Simulation summary

Task: estimate the r²SCAN with a full core hole result for an O atom (neighbours Ga at 1.83 Å (which has 4 O), Zn at 1.94 Å (4 O), In at 2.10 Å (5 O); 3.05 Å from the defect) at an O vacancy (charge +2; the missing O was bonded to 1 In, 2 Ga and 1 Zn; nearest metals Ga at 2.1 Å, Ga at 2.2 Å, In at 2.7 Å, Ga at 3.0 Å and Zn at 3.1 Å) in amorphous In-Ga-Zn oxide (In:Ga:Zn = 2:1:1) (1 eV broadening, energy scale calibrated to ZnO's measured peak) (remark: such values missed their lab check; a learned potential made the glass; includes a lasting rearrangement of the glass).
Answer: rising-edge energy at 0.25 Mb in the O K-edge absorption spectrum 531.85 eV, normalized first moment of the O K-edge XAS spectrum over 528–548 eV 538.53 eV, photon energy of the 1st of 4 absorption maxima at the oxygen K edge 534.0 eV, energy of the 2nd of 4 maxima in the oxygen K-edge X-ray absorption spectrum 535.7 eV, energy of the 3rd of 4 peaks in the O K-edge XAS spectrum 538.6 eV and O K-edge XANES peak energy (peak 4 of 4) 546.3 eV

Task: estimate the r²SCAN result for an In atom (with a share of the trapped electrons; neighbours O at 2.16, 2.23, 2.33 and 2.64 Å; nearest metal In at 3.03 Å; 3.27 Å from the defect) at an O vacancy holding one H (charge -1; as H on metal; the missing O was bonded to 2 In and 1 Ga; nearest metals Ga at 2.0 Å, In at 2.7 Å, In at 3.0 Å, In at 3.1 Å and In at 3.4 Å) in non-crystalline In–Ga–Zn oxide with [In]:[Ga]:[Zn] = 10:1:1 (remark: a learned potential made the glass; it may ionize in a larger cell; metals trap two of the electrons, and in HSE06 such forms are almost never as stable as charge +1; includes a lasting rearrangement of the glass).
Answer: increase in s-electron count within the atomic sphere relative to the same atom without the defect 0.27

Task: estimate the binary-encounter-Bethe (BEB) theory on Hartree-Fock orbitals with an ωB97M-V threshold result for gaseous BH(OH2) (name: aquahydridoboron) (remark: not checked against measurements; a structure keeps a stray imaginary mode).
Answer: maximum total electron-impact ionization cross section 5.76 Å² and energy of the electron-impact ionisation cross-section maximum 62 eV

Task: estimate the transition-state theory on rev-vdW-DF2//r²SCAN+rVV10 (no better than guessing on published processes) result for the initial uptake of SiH4 with no inhibitor on Si0.5Ge0.5(100)-(2×1), with one Cl on each dimer atom versus amorphous SiO2 with 4.1 OH per nm² (precursor at 10 Pa) (remark: this method missed its lab check on sticking probabilities; first steps on ideal surfaces, not a film's selectivity; one patch of a glass that a learned potential made; the limits are for a further step that takes 1 s or no time; the slab has a lower form; this approach missed its lab check on selectivity).
Answer: log10[r_uptake(Cl-terminated SiGe)/r_uptake(SiO2)] at 400 °C (lower bound) -8.4, log10[r_uptake(Cl-terminated SiGe)/r_uptake(SiO2)] at 500 °C (lower bound) -9.0, log10[r_uptake(Cl-terminated SiGe)/r_uptake(SiO2)] at 600 °C (lower bound) -9.5, log10 uptake rate ratio (Cl-terminated SiGe over SiO2, 400 °C, upper bound) 0.5, log10 uptake rate ratio (Cl-terminated SiGe over SiO2, 500 °C, upper bound) 0.5 and log10 uptake rate ratio (Cl-terminated SiGe over SiO2, 600 °C, upper bound) 0.6

Task: estimate the scalar-relativistic r²SCAN result for an isolated neutral Mg–Tl atom pair (lowest-lying state found, unrestricted orbitals).
Answer: difference between the numbers of majority- and minority-spin electrons at 0.6 Å 1, difference between the numbers of majority- and minority-spin electrons at 0.7 Å 1, difference between the numbers of majority- and minority-spin electrons at 0.8 Å 1, difference between the numbers of majority- and minority-spin electrons at 0.9 Å 3, difference between the numbers of majority- and minority-spin electrons at 1 Å 3 and difference between the numbers of majority- and minority-spin electrons at 1.1 Å 3

Q: What does ωB97M-V/SMD//B3LYP-D4 give for the aqueous reaction H2O2 + Ge(OH)3(OGeF(OH)2) → GeF(OH)2(OOH) + Ge(OH)4 (undissociated molecules at 1 mol/L in pure water, no explicit solvent) (remark: checked against only a few measurements)?
A: The change in Gibbs energy on reaction at 25 °C is 18.6 kJ mol⁻¹ and the reaction electronic energy is 26.9 kJ mol⁻¹.

Task: estimate the rev-vdW-DF2//r²SCAN+rVV10 result for the reaction CH3* + H* → CH4(g) (recombinative desorption) at the two atoms of one dimer (Ge-CH3 and Ge-H) on Ge(001)-(2×1) with no spectator adsorbates around the reaction site (cell cross-section 2.56 nm² parallel to the surface) (remark: not checked against measurements).
Answer: ΔE to the non-interacting products (reaction energy) 0.51 eV, reaction energy with products still adsorbed 0.52 eV and desorption energy of the gas-phase product -0.01 eV

Task: estimate the r²SCAN+rVV10 result for GaN:Zn,Hf (16.7 and 16.7 cat%, respectively), layered hexagonal structure with the layers fixed flat (fully relaxed, single Ga32Zn8Hf8N48 SQS).
Answer: cell volume per cation 23.29 Å3 and lattice constant ratio (c/a) 1.379

Task: estimate the rev-vdW-DF2//r²SCAN+rVV10 result for the etch step *WO2 + *Cl → WO2Cl(g) (the W is an adatom, and takes Cl from the terrace) on W(110) with a terrace Cl density of 5.3 per nm² (simulation cell with a 1.13 nm² cross-section parallel to the surface) (remark: not checked against measurements).
Answer: ΔE_rxn (to adsorbed products) 0.25 eV and reaction energy to the adsorbed product in its lowest form found -0.10 eV

Q: What does r²SCAN+rVV10//rev-vdW-DF2 give for CH3C(O)2CHC(CH)O* dissociation to CH3C(O)2CHC(C)O* + H* at the (110) surface of molybdenum (remark: the same calculation in rev-vdW-DF2 missed its lab check)?
A: The forward activation barrier from the adsorbed reactant is 0.80 eV.

Q: What does r²SCAN give for an O vacancy in an m-HfO2(010) stack contacted on both sides by Pt(111) electrodes (N = 9.4×10¹³ cm⁻², m-HfO2 site coordinated to 3 Hf, 6.3 Å from the electrode's outermost plane at interface 2) (remark: one site in one model)?
A: The equilibrium defect charge state at the electrode's Fermi level is 2 e, the number of electrons donated to the metal gate by the defect, Bader partitioning is 0.89 and the minimum Hf–Hf separation across the vacancy is 3.71 Å.

Q: What does r²SCAN+rVV10 give for a slab model of the monoclinic ZrO2 (110) surface (P21/c, free-standing, 4 cation layers) (no adsorbates) (remark: this method missed its lab check)?
A: The (d_1,2 − d_bulk)/d_bulk for cation planes numbered from the surface (mean over both sides of the slab) is -21.8 % and the (d_2,3 − d_bulk)/d_bulk for cation planes numbered from the surface (mean over both sides of the slab) is 14.9 %.

Task: estimate the rev-vdW-DF2 result for few-layer MoS2 (N = 3, stacking order AbA BcB CbC) (sites labeled bottom to top, uppercase for anions and lowercase for cations) (remark: not checked against measurements).
Answer: interlayer gap d between layers 1 and 2 from the bottom, measured between facing atomic planes 3.018 Å and interlayer gap d between layers 2 and 3 from the bottom, measured between facing atomic planes 3.042 Å

Task: estimate the ωB97M-V//ωB97X-D3(BJ) result for the gas-phase dissociation TaBr5⁺ (rearranged) → TaBr4⁺ + Br (remark: not checked against measurements).
Answer: dissociation energy D_0 0.38 eV

Q: What does r²SCAN+rVV10 give for the reaction Si-N + H2 → Si-H + H-N of one molecule with one Si-N bond in hydrogenated amorphous silicon nitride (SiN:H) with 20% H (modelled as Si44N62H26) (at one 1.75 Å bond picked for a low transition state, with the attacked Si bonded to 4 N, and the leaving N to 3 Si at angles of 116° and 133° to the bond) (remark: the glass is a bond-switching model)?
A: The ΔE_ZPE (free gas + empty glass → pre-reactive complex) is 0.12 eV.

Q: What does r²SCAN give for an O atom (bonded to 2 In and 2 Zn at 1.95 to 2.24 Å) in amorphous InGaZnO4 (defect-free, quenched sample 3) (remark: such values missed their lab check; a learned potential made the glass)?
A: The NQCC C_Q for ¹⁷O is 2.04 MHz and the EFG tensor asymmetry is 0.58.

Task: estimate the ωB97M-V//ωB97X-D3(BJ) result for the gas-phase dissociation InF3(NHMe2) → InF2(NHMe2) + F (remark: not checked against measurements).
Answer: BDE at 0 K 4.84 eV

Task: estimate the RPBE//rev-vdW-DF2 result for adsorbed SiCl3 on Cu(111) (remark: the same calculation in rev-vdW-DF2 missed its lab check).
Answer: formation energy referenced to gas-phase HCl, SiH4 and H2 -1.96 eV

Q: What does r²SCAN give for a nearest-neighbor S_As–Si_As pair in gallium arsenide (charge 0, Cs symmetry, atom: the defect's Si, with 4 Ga as neighbours)?
A: The highest local vibrational mode (LVM) frequency with only this atom allowed to move is 361 cm⁻¹, the second-highest vibrational wavenumber from the single-atom partial Hessian (all other atoms frozen) is 360 cm⁻¹ and the lowest vibrational wavenumber from the single-atom partial Hessian (all other atoms frozen) is 343 cm⁻¹.

Task: estimate the GGA-PBEsol result for a single Ir adatom at a B step (with a triangular microfacet), with Ni in every second site of its edge, of Ir(111) (remark: the same calculation in r2SCAN+rVV10 missed its lab check on metal adatoms; the adatom is metastable, as it's lower once it enters or rearranges the surface; the added element's arrangement is assumed).
Answer: adatom adsorption energy at the lower step edge, referenced to the isolated atom (negative if bound) -7.206 eV

Q: What does ωB97M-V/SMD//B3LYP-D4 give for the aqueous reaction with reactants H2O2 and GeH2(OH)(GeH3) and products H2O and GeH(OH)2(GeH3) (pure water as a continuum only, non-dissociated solutes at 1 mol/L) (remark: checked against only a few measurements)?
A: The change in Gibbs energy on reaction at 25 °C is -378.3 kJ mol⁻¹ and the reaction electronic energy is -395.6 kJ mol⁻¹.

Task: estimate the harmonic transition-state theory on RPBE//rev-vdW-DF2 result for the dissociation of adsorbed C2H2 into adsorbed CHC and H on the Al/Ir-terminated IrAl(110) surface.
Answer: lg(k_fwd/s⁻¹) at 200 °C -2.6, lg(k_fwd/s⁻¹) at 300 °C 0.3, lg(k_fwd/s⁻¹) at 400 °C 2.4, log10 of the site-normalized backward rate constant in s⁻¹ at unit coverages, 300 °C 3.4 and log₁₀ of the surface reaction probability per collision from the gas phase at 300 °C -0.1

Q: What does rev-vdW-DF2 give for Ru_Rh in Rh(100) (site depth 3.7 Å) (remark: this method missed its lab check on pure metals)?
A: The Ru_Rh defect formation energy with chemical potentials from solid Ru and solid Rh is 0.06 eV.

Q: What does r²SCAN give for the coincidence interface of Ir(111) with Al-terminated α-Al2O3(0001) (3:1 surface unit cells, twist angle 30°, in-plane strain in Al2O3 of -1.1% and -1.1%) (remark: this method missed its lab check; an idealized interface)?
A: The W_ad is 1.23 J m⁻².

Task: estimate the PBEsol on HSE06 geometries result for a nearest-neighbor N_i–N_i pair in monoclinic hafnia (charge -1, spin 1/2, about Ci symmetry, nucleus: O with 4 Hf at 2.13 to 2.24 Å, 3.97 Å from the atom with the most spin, mean of 2 alike).
Answer: ¹⁷O A_iso -2.98 MHz, axial component of the ¹⁷O hyperfine tensor, (A∥ − A_iso)/2 -1.34 MHz, ¹⁷O quadrupolar coupling constant C_Q 0.55 MHz and net unpaired spin inside the atomic Voronoi polyhedron 0.010 electrons

Task: estimate the HSE06 result for near-interface oxygen vacancy in a-HfO2/a-InGaZnO4 (6.3 Å into the amorphous InGaZnO4 from interface 1, total charge +2, reaction: H in the O vacancy + H on a nearby anion → the vacancy + H2) (remark: one path at one site in one model; the end was held apart, and is no minimum; the H2 is bound to the site; not checked against measurements).
Answer: energy change of the reaction (products minus reactants) 1.62 eV

Q: What does RPBE//rev-vdW-DF2 give for the reaction Ru(EtCp)(dmpd)* + O* → Ru(CH3C(CH)CHC(CH2)CH3)(EtCp)* + OH* on Ru(0001) (dmpd: 2,4-dimethylpentadienyl) (remark: this method puts whole depositions too far uphill; an adsorbed state has a lower form, perhaps behind a barrier)?
A: The ΔE of reaction with adsorbates at infinite separation is -1.31 eV.

Q: What does PBE0-D3(BJ) give for the gas-phase reaction Ta(NtBu)(NEt2)3 + HF → Ta(NtBu)F(NEt2)2 + HNEt2 (remark: not checked against measurements)?
A: The enthalpy change of the reaction at 298 K is -90.0 kJ mol⁻¹ and the reaction entropy at 298 K and 1 bar is 52 J/(mol K).

Q: What does RPBE ΔSCF on r²SCAN+rVV10 geometries give for an F atom (in FS; bonded to S) of reacted SF4 (split into FS (on Co and Si) and 3 × F (on Si)) on uncovered (111) face of CoSi2 with a terminal silicon–cobalt–silicon trilayer (0.91 nm⁻² coverage) (remark: its lab check passed, but had no case like this; other products may be lower)?
A: The F 1s XPS peak position on a Fermi-referenced binding-energy scale calibrated with one measured line is 684.31 eV.

Q: What does B2GP-PLYP-D3(BJ)//ωB97X-D3(BJ) give for the gas-phase dissociative electron attachment e⁻ + LaOCl → LaO + Cl⁻ (remark: not checked against measurements)?
A: The 0 K thermochemical threshold energy is 1.38 eV.

Task: estimate the scalar-relativistic r²SCAN result for an isolated neutral O–I atom pair (in the lowest electronic state located).
Answer: HOMO level at 1.8 Å separation -5.96 eV

Q: What does RPBE//rev-vdW-DF2 give for the conversion of Ta(NH)Br3* to Ta(HBr)NBr2* on N-terminated ε-TaN(10-11) (remark: this method puts whole depositions too far uphill)?
A: The ΔE of reaction with adsorbates at infinite separation is 1.34 eV.